Computed values

Q: What does r2SCAN+rVV10//rev-vdW-DF2 give for H2* → 2 H* on acac-precovered Ru(10-15) (2.4 acac/nm²) (1.69 nm² cell, acac: acetylacetonate) (remark: the same calculation in rev-vdW-DF2 missed its lab check on clean surfaces' barriers)?
A: The reverse reaction barrier with respect to separately adsorbed products is 0.64 eV and the apparent activation energy relative to the gas-phase reactant is -0.60 eV.

Task: estimate the DFT (r2SCAN) result for In_Al in alpha-Al2O3 (#167) (ground-state configuration in each charge state) (remark: not checked against measurements).
Answer: V_rel (q = 0) 10.3 Å³, biaxial strain coefficient of the formation energy, (001) plane, tensile strain positive, charge state q = 0 -291 meV/% and strain derivative of the defect formation energy under uniaxial tension along [100], charge state 0 -103 meV/%

Task: estimate the ωB97X-D3(BJ) result for the gas-phase addition MoO2Cl2 + SiH3N(CH3)2 → MoO(N(CH3)2)(SiH3O)Cl2.
Answer: Si–N distance in the product (broken bond) 4.52 Å, Mayer bond order of the broken Si-N bond in the product 0.00, Mo–N internuclear separation for the product's new bond 1.88 Å, MBO(Mo–N) for the new bond in the product 1.23, Si–O internuclear separation for the product's new bond 1.65 Å and MBO(Si–O) for the new bond in the product 1.01

Q: What does G0W0@ωB97X-D3(BJ)//ωB97X-D3(BJ) give for gaseous Se(OEt)2 (name: diethoxoselenium)?
A: The binding energy of occupied level 1, counted from the highest, with levels of like energy grouped is 8.6 eV, the binding energy of occupied level 2, counted from the highest, with levels of like energy grouped is 10.7 eV, the binding energy of occupied level 3, counted from the highest, with levels of like energy grouped is 12.1 eV, the binding energy of occupied level 4, counted from the highest, with levels of like energy grouped is 13.3 eV, the binding energy of occupied level 5, counted from the highest, with levels of like energy grouped is 13.8 eV and the binding energy of occupied level 6, counted from the highest, with levels of like energy grouped is 14.3 eV.

Task: estimate the DFT (r2SCAN) result for Nb on Hf's site next to Sr on Hf's site in monoclinic HfO2 (P21/c) (charge -1).
Answer: avg. Bader charge (2 Hf sites, 4.5 Å from defect center) 2.65 e

Q: What does r2SCAN ΔSCF on r2SCAN+rVV10 geometries give for an F atom (bonded to C; one of 2 alike) of intact adsorbed CF3 on clean TiN(100) (surface coverage 0.86 nm⁻²) (remark: not checked against measurements; the hole is probably overscreened in this small cell)?
A: The F 1s binding energy shift relative to F bonded to H in gas-phase HF (work function of the adsorbate-free surface added) is -4.09 eV and the F 1s BE shift due to final-state effects, referenced to F bound to H in HF vapor (WF of the adsorbate-free surface added to the BE) is -3.73 eV.

Q: What does DFT (r2SCAN) give for Cr at the Cu/TaN coincidence phase boundary, (111) plane of Cu against the Ta-terminated (0001) plane of WC-type TaN (0.66 nm² of interface per solute atom, surface cell ratio 4:3, relative rotation 30°, residual TaN strain -0.6% / -0.6%) (remark: not checked against measurements; an idealized interface, with no sites tried inside the TaN; the host has moments that may be an artifact; the conductor would break within itself first)?
A: The E_seg,FS (solute, bulk Cu substitutional site to Cu fracture surface, negative if bound) is -0.10 eV.

Task: estimate the hybrid DFT (HSE06) result for Be on Si's site next to interstitial H in 4H-SiC (P63mc) (4H polytype, charge 0, spin 1/2, on the quasi-cubic site of Si, about C1 symmetry, nucleus: H with 1 C at 1.08 Å, part of the defect, 2.45 Å from the atom with the most spin).
Answer: A_iso(¹H) 0.80 MHz, axial component b of the ¹H hyperfine tensor (with A∥ = a + 2b) 2.15 MHz and integrated spin magnetization in the atom's Voronoi volume 0.005 electrons

Q: What does ωB97X-D3(BJ) give for the gas-phase protolysis MoCp2Cl2 + HI → MoCp2ClI + HCl?
A: The length of the reacting Mo–Cl bond in the first reactant is 2.44 Å, the BO_Mayer(Mo–Cl) of the reacting bond in reactant 1 is 0.91, the Hirshfeld partial charge on the Mo atom of the first reactant is 0.50 e, the R_H–I (reacting bond in reactant 2) is 1.61 Å and the MBO of the reacting H–I bond in reactant 2 is 0.99.

Q: What does DFT (r2SCAN) give for an O atom (bonded to 1 In and 2 Ga; 3.70 Å from the defect) at interstitial H (charge +1; as a hydroxyl; nearest metals Ga at 2.5 Å, In at 2.6 Å, In at 2.9 Å, Ga at 3.1 Å and Ga at 3.2 Å) in a-In-Ga-O (cation ratio In:Ga = 1:1) (remark: not checked against measurements; a learned potential made the glass; without the cell's charged background, about 0.2 eV higher per unit of positive charge; with the core hole its sign may differ)?
A: The initial-state O 1s core-level shift (CLS) from the mean O binding energy in the defect-free film is -0.41 eV and the initial-state O 1s core-level binding energy shift relative to the same atom in the defect-free structure is 0.02 eV.

Q: What does LAK on r2SCAN geometries give for an O atom (bonded to 2 In, 1 Ga and 1 Zn; 3.31 Å from the defect) at an O vacancy (charge +2; the missing O was bonded to 1 Ga and 2 Zn; nearest metals Zn at 2.0 Å, Ga at 2.4 Å, Zn at 2.7 Å, Zn at 2.8 Å and Ga at 3.3 Å) in amorphous mixed oxide of indium, gallium and zinc in the atomic proportions 2:1:3 (remark: such values missed their lab check; a learned potential made the glass; includes a lasting rearrangement of the glass)?
A: The C_Q (e²qQ/h) of ¹⁷O is 2.71 MHz.

Q: What does rev-vdW-DF2 give for atomic C adsorbed on Al/Cu-terminated η2-CuAl(001) (axes b < c < a)?
A: The nearest-neighbour C_ads–Al_surf distance is 2.04 Å and the nearest-neighbour C_ads–Cu_surf distance is 2.12 Å.